First-principles data

Crystal, Space group, Method, Result
Sr2Sn3O8, P63mc, DFT-r2SCAN, "electron DOS mass 0.37 m_0; m*_DOS,h 16.84 m_0; closest approach in energy of the next band to the lowest conduction band in the vicinity of the CBM 0.90 eV; effective electron mass mn* in the direction of lowest mass 0.32 m_0; effective electron mass mn* in the direction of largest mass 0.49 m_0; energy separation between the CBM and the opposite-spin conduction band edge 0.00 eV"
Mg3MoO6, R-3, "a calculation of effective masses (r²SCAN on HSE06's structure, without spin-orbit coupling)", "electron DOS mass 8.43 m_0; m*_DOS,h 9.79 m_0; mean hole effective mass mh* 6.86 m_0; closest approach in energy of the next band to the lowest conduction band in the vicinity of the CBM 0.00 eV; effective electron mass mn* in the direction of lowest mass 2.90 m_0; effective electron mass mn* in the direction of largest mass 3.60 m_0"
CuPt-ordered Ga2AsP, R3m, "r²SCAN, without spin-orbit coupling, at 300 K", "electron DOS mass 0.19 m_0; m*_DOS,h 0.90 m_0"
W2TiO8, C2/c, DFT-r2SCAN, "electron DOS mass 3.26 m_0; m*_DOS,h 4.33 m_0; closest approach in energy of the next band to the lowest conduction band in the vicinity of the CBM 0.09 eV; effective electron mass mn* in the direction of lowest mass 1.26 m_0; effective electron mass mn* in the direction of largest mass 4.54 m_0; energy separation between the CBM and the opposite-spin conduction band edge 0.00 eV"
Zn2SeS, P-4m2, r²SCAN+rVV10, "electron DOS mass 0.17 m_0; m*_DOS,h 1.49 m_0; closest approach in energy of the next band to the lowest conduction band in the vicinity of the CBM 1.18 eV; effective electron mass mn* in the direction of lowest mass 0.17 m_0; effective electron mass mn* in the direction of largest mass 0.17 m_0; energy separation between the CBM and the opposite-spin conduction band edge 0.00 eV"
B3 MgTe, -, "a calculation of effective masses (r²SCAN on HSE06's structure, without spin-orbit coupling)", "electron DOS mass 0.20 m_0; m*_DOS,h 3.51 m_0; mean hole effective mass mh* 0.98 m_0; closest approach in energy of the next band to the lowest conduction band in the vicinity of the CBM 2.74 eV; effective electron mass mn* in the direction of lowest mass 0.21 m_0; effective electron mass mn* in the direction of largest mass 0.21 m_0"
Nb3K2Br9, C2/m, "a calculation of effective masses (r²SCAN on HSE06's structure, without spin-orbit coupling)", "electron DOS mass 10.53 m_0; m*_DOS,h 7.00 m_0; mean hole effective mass mh* 9.66 m_0; closest approach in energy of the next band to the lowest conduction band in the vicinity of the CBM 0.00 eV; effective electron mass mn* in the direction of lowest mass 13.51 m_0; effective electron mass mn* in the direction of largest mass 23.88 m_0"
Y2SrO4, Pnma, r²SCAN+rVV10, "electron DOS mass 0.85 m_0; m*_DOS,h 2.91 m_0; closest approach in energy of the next band to the lowest conduction band in the vicinity of the CBM 0.35 eV; effective electron mass mn* in the direction of lowest mass 0.57 m_0; effective electron mass mn* in the direction of largest mass 1.32 m_0; energy separation between the CBM and the opposite-spin conduction band edge 0.00 eV"
TaZrO4, C2/m, "a calculation of effective masses (r²SCAN on HSE06's structure, without spin-orbit coupling)", "electron DOS mass 2.89 m_0; m*_DOS,h 4.85 m_0; mean hole effective mass mh* 1.38 m_0; closest approach in energy of the next band to the lowest conduction band in the vicinity of the CBM 0.00 eV; effective electron mass mn* in the direction of lowest mass 0.93 m_0; effective electron mass mn* in the direction of largest mass 1.50 m_0"